DFT (LDA) predicts that the orthorhombic Ge2Se2SnTe (100) surface [#36] (8.7 Å thick layer) has an ionization potential of 4.88 eV.

DFT-PBEsol gives a Ga atom occupying a B lattice site (Ga_B) (site 1 of 3) in tetragonal B12BaY [#123] (1 in every 24 substituted) a substitution energy of 2.53 eV.

r2SCAN+D3(BJ) gives monoclinic GeSSe3Sn [#8] a formation energy of -0.32 eV per atom.

DFT (LDA) gives a Ge atom occupying a Ga lattice site (Ge_Ga) (site 2 of 2) in monoclinic AsGa2In3Sb4 [#5] (1 in every 6 substituted) (remark: doubtful: it includes the strain energy of another functional's geometry) a substitution energy of 0.92 eV.

DFT-PBEsol gives the tetragonal Si3VW4 (101) surface [#140] (4.3 Å thick layer) a theoretical band gap of 0.00 eV.

DFT-HSE06 predicts that Zr substituting for W (site 1 of 2) in TaW2MoP4 [P3m1] (1 in 8) has a substitution energy of -1.99 eV.

PBEsol+SOC gives a Dy atom occupying a Lu lattice site (Dy_Lu) in fergusonite lutetium niobate [#15] (with 25% dysprosium) a net spin moment of the cell of 4.908 μB, a largest spin moment on one atom of 4.761 μB and a largest orbital moment on one atom, in size of 2.096 μB.

DFT (LDA) predicts that monoclinic CNS2Sc3Y [#12] has a theoretical band gap of 0.00 eV.

DFT-PBEsol predicts that the tetragonal Fe2Ir3Zn (101) surface [#123] (5.2 Å thick layer) has a work function of 4.84 eV.

HISS predicts that the orthorhombic Ag2RaSe4Sn (010) surface [#23] (11.3 Å thick layer) has a theoretical band gap of 2.35 eV.

DFT (LDA) gives tetragonal MnPt3Si4Y2 [#115] a density of states within about 0.4 eV of the Fermi level of 0.543 states/eV per atom.

DFT-r2SCAN predicts that orthorhombic Au4Pd3 [#71] has a formation energy of -0.11 eV per atom.